Calculations on PbSnMg4P4 (I-42m) with BLYP yield a formation energy of -0.31 eV atom⁻¹.
With PBEsol, we obtain for a (11-20)-oriented film of InScN2 (about 7 Å thick, with Ga for the outermost Sc) a conduction band minimum below the vacuum level of 4.38 eV.
With LDA, we obtain for orthorhombic MgGeN2 (010) (Pna21) (16.6 Å film) an ionization potential (IP) of 5.79 eV.
Calculations on PtCoGeSi (100) (P21) (14.4 Å film) with optB86b-vdW yield a calculated band gap Eg of 0.00 eV.
Calculations on Cs2TiBrICl4 (I4mm) with r2SCAN (remark: doubtful: it includes the strain energy of another functional's geometry) yield a formation energy of -1.96 eV atom⁻¹.
With r2SCAN, we obtain for ZrHf4C5 (100) (C2/m) (14.1 Å film) (remark: doubtful: it includes the strain energy of another functional's geometry) a surface energy of 4.26 J m-2.
With PBEsol, we obtain for Zn3Hg2S4Se (11-20) (R3m) (4.0 Å film) a conduction band minimum below the vacuum level of 3.85 eV.
Calculations on a ruthenium dopant on a tantalum site in NbTaO5 (Pmc21) (1 in 4) with PBEsol yield a calculated largest Eg near the Fermi energy of 0.894 eV and a calculated energy separation between the highest filled and lowest empty states of 0.070 eV.
With PBE, we obtain for CoB (001) (Pnma) (7.8 Å film) a surface energy of 3.09 J m-2.
With PBEsol+D3, we obtain for MgNa2Cl4 (100) (Pbam) (6.9 Å film) a calculated direct gap Eg,dir of 4.347 eV.
With PBEsol, we obtain for cubic ZrN (001) (6.9 Å film) (remark: doubtful: it includes the strain energy of another functional's geometry) a surface energy of 1.73 J m-2.
Calculations on Hf substituting for Ti in TiS (P-6m2) (1 in 18) with vdW-DF-cx (remark: doubtful: it includes the strain energy of another functional's geometry) yield a substitutional energy of 0.09 eV.
With r2SCAN, we obtain for a neutral vacant gallium site in Ga2InAu2 (P63/mmc) (30-atom cell) a DOS near EF (about ±0.4 eV) of 0.330 states/eV per atom.
With PBE, we obtain for a (001) slab of rutile (TiO2) (7.4 Å film) a surface energy of 1.57 J m-2. Experimentally, TiO2 (rutile, P42/mnm) has a mean surface energy of 2.2 J/m² (calorimetry).
With PBEsol, we obtain for a neutral vacant arsenic site in wurtzite GaAs (36-atom cell) a mean outward relaxation of the nearest neighbours around the defect of -0.197 angstrom and a maximum host-atom displacement Δr_max of 0.381 angstrom.
With r2SCAN, we obtain for B20 AlPt (remark: doubtful) a DOS near EF (about ±0.2 eV) of 0.166 states/eV per atom.
Calculations on a phosphorus dopant on a carbon site in Si3C2Ge (Imm2) (10% P) with PBE+D3(BJ) yield a DOS near EF (about ±0.4 eV) of 0.119 states/eV per atom.
With MACE-MPA-0 (machine-learned potential), we obtain for Fe2Mg9Ca (P6/mmm) a K0 of 35 GPa.
Calculations on Ga2TeSe (Cm) with PBE+D3(BJ) yield a formation energy of -0.43 eV atom⁻¹.
With r2SCAN, we obtain for TiZrO4 (Pmma) a lattice parameter along the a axis of 3.906 angstrom, a unit cell dimension b of 3.892 angstrom, a c of 10.19 angstrom, a density of 4.353 g/cm^3, an average nearest-neighbor distance ⟨dNN⟩ of 1.988 angstrom and a shortest interatomic contact of 1.943 angstrom. Experimentally, TiZrO4 (orthorhombic, Pbcn) has a density of 5.15 g/cm³ (theoretical density from unit cell).
Calculations on a neutral Ta vacancy (site 3 of 3) in TiTa3Nb2C3 (Cm) (27-atom cell, from the pure elements) with PBEsol yield a formation enthalpy of 5.15 eV.
With PBE, we obtain for Al2GaInSb4 (11-20) (R3m) (4.4 Å film) a calculated band gap Eg of 1.25 eV.
With BLYP, we obtain for HfFe2SrO6 (R3) a largest local magnetic moment (spin contribution) of 3.666 Bohr magnetons.
With PBE+D3(BJ), we obtain for a sheet of Sb2Te3 (Pnma) (2 layers) an ionization potential (IP) of 4.59 eV.
With r2SCAN, we obtain for Sn5SiC6 (P31m) a hole effective mass (harmonic mean over directions) of 0.352 m0, a G_VRH of 106.0 GPa, a Hill Young's modulus EH of 257.6 GPa, a largest normal-mode wavenumber at the simulation cell's Brillouin-zone center of 740.1 1/cm and a mixing energy relative to SiC and SnC in the P63mc structure of 27.94 meV per atom.
With BLYP, we obtain for Al2Mg (P-3m1) a DOS near EF (about ±0.2 eV) of 0.405 states/eV per atom.
Calculations on R-Nb2O5 (110) (11.0 Å film) with HSE06@PBE yield an ionization potential (IP) of 7.84 eV. In experiments on Nb2O5 (phase not stated), the ionisation energy is 7.79 eV.
With r2SCAN, we obtain for a neutral vacant antimony site (site 6 of 6) in Al2GaIn3Sb6 (Cm) (36-atom cell, from the pure elements) (remark: doubtful: it includes the strain energy of another functional's geometry) a formation enthalpy of 3.26 eV.
With PBEsol, we obtain for HgCd3Pb2Se2Te4 (Cm) an average volume per atom of 32.0 Å³ per atom.
With HSE06@PBE, we obtain for a sheet of InI (Cmcm) (3 layers) an ionization potential (IP) of 5.01 eV.
With PBEsol, we obtain for TiHfSi4 (110) (F222) (4.2 Å film) a surface energy of 2.12 J m-2.
With PBE, we obtain for In2ScLa3 (10-10) (P-3m1) (14.4 Å film) a surface energy of 0.86 J m-2.